In5PBi2Sb2 (space group C2/m, #12)
functional: GGA-PBEsol
mean distance d_avg of the 6 nearest atoms from the Bi site: 3.256 angstrom